Calculated properties

Crystal; Symmetry; Theory; Calculated E_gap [eV]
BaHf(PO4)2; C2/m; HSE06; 6.82